DFT results

Q: What does PET-MAD-S 1.6 (machine-learned potential) give for YNbGe [I4/mmm, no. 139]?
A: The enthalpy of formation is -0.74 eV atom⁻¹.

Q: What does rVV10 give for C4H20Cl6Ir2O6 [P-1, no. 2] (ε_[100] = -1.5%, uniaxial) (remark: doubtful)?
A: The hole effective mass (harmonic mean over directions) is 8.247 m_0.

Q: What does vdW-DF give for SrCd5Bi4 [P-3m1, no. 164] (ε_[11-20] = +0.5%, uniaxial)?
A: The density of electronic states g(E) within roughly 0.2 eV on either side of the Fermi level is 0.269 states/eV per atom.

Task: estimate the r2SCAN result for Pd9CuSn2 [P4/mmm, no. 123] (ε_[110] = -1%, uniaxial).
Answer: unit cell dimension a 3.968 Å, lattice parameter c 11.78 Å, volumetric mass density 11.27 g/cm^3, mean nearest-neighbour distance 2.757 Å, shortest center-to-vertex distance in the Sn coordination polyhedron 2.793 Å and longest Sn bond length in the first coordination shell 2.854 Å

Q: What does HSE06 give for Fe2Pt3Mn2 [C2/m, no. 12] (remark: not the ground state)?
A: The density of electronic states g(E) within roughly 0.2 eV on either side of the Fermi level is 0.310 states/eV per atom, the spin polarization around the Fermi energy is -28.56 % and the maximum local spin moment is 4.319 μB.

Q: What does HSE06 give for TaVZr2Se8 [P-1, no. 2]?
A: The maximum local spin moment is 1.911 μB.

Q: What does vdW-DF2 give for ZnCdHg4S2Se4 [Cm, no. 8]?
A: The enthalpy of formation is -0.25 eV atom⁻¹.

Q: What does PET-OMat-S (machine-learned potential) give for Ta2MoCo8Ni [P3m1, no. 156]?
A: The enthalpy of formation is -0.08 eV atom⁻¹.

Task: estimate the PET-OMat-S (machine-learned potential) result for Na9AsTe3 [Pm-3m, no. 221].
Answer: G_Hill 11.43 GPa, Young's modulus (Voigt–Reuss–Hill average) 28.65 GPa, elastic tensor component C11 29.19 GPa, elastic tensor component C12 14.38 GPa, elastic tensor component C44 15.30 GPa and Poisson's ratio (Voigt–Reuss–Hill average) 0.253

Task: estimate the r2SCAN result for N-Nb2O5.
Answer: electron effective mass m* 0.69 m_0
As measured, Nb2O5 (α) has an electron mass of 4 m_e (oxygen-deficient, n-type, Seebeck effect).

Q: What does PBEsol give for MoNi7 [Fm-3m, no. 225] (biaxial ε_∥ = -1.5%, (001) plane) (remark: doubtful: the average over energy may be far from the value at the Fermi level itself, and can even change the other way)?
A: The density of electronic states g(E) within roughly 0.2 eV on either side of the Fermi level is 1.286 states/eV per atom.

Task: estimate the r²SCAN+rVV10 result for WMoPd4 [P4/mmm] (+1.5% shear strain between [001] and [110]).
Answer: reflectance at 589 nm 62.58 %, index of refraction n for 589 nm light 2.392, extinction coefficient at 589 nm 3.749, index of refraction n for 193 nm light 1.079 and extinction coefficient at 193 nm 2.420